Simulation summary

formula  space group  case  method  remark  result  observed
Rb2Li2ZrS4  P1  -  HSE06  doubtful: it includes the strain energy of another functional's geometry  energy relative to the C222 order with 100% unlike pairs 110.4 meV/atom  -
CaIrIn2  Cmcm  -  PET-MAD-S 1.6 (machine-learned potential)  without LO-TO splitting  highest zone-center phonon frequency 192 cm⁻¹  -
Ti4Al2CN  P-31m, trigonal  -  r²SCAN  -  volume 13.5 Å³ per atom  -
diindium trioxide  Cmc21, orthorhombic  +3% biaxial strain in the (001) plane, other dimensions held  r²SCAN  -  calculated band gap 1.43 eV  unstrained In2O3 (cubic, Ia-3): band gap 2.8 eV
C2H3AuClN  P21/m, monoclinic  -  r2SCAN+D3(BJ)  -  lattice constant a 3.947 Å; lattice constant b 6.156 Å; lattice constant c 9.054 Å; density 4.133 g/cm³; mean distance to the nearest neighbour 1.358 Å; β of the conventional cell 92.73 °  -
Li2PbSnS2Se2  P2, monoclinic  P2 order with 44% unlike pairs  PBE0  doubtful: it includes the strain energy of another functional's geometry  energy relative to the C2 order 5.268 meV/atom  -
A15 V3Au  Pm-3n  -  PBEsol  -  bulk modulus 211 GPa  -
La6MoO12  R-3, rhombohedral  -  PET-OMat-S (machine-learned potential)  -  shear modulus (Hill average) 53.56 GPa; Young's modulus (Hill average) 139.8 GPa; elastic constant C11 192.2 GPa; elastic constant C12 88.41 GPa; elastic constant C13 80.09 GPa; elastic constant C33 196.6 GPa  -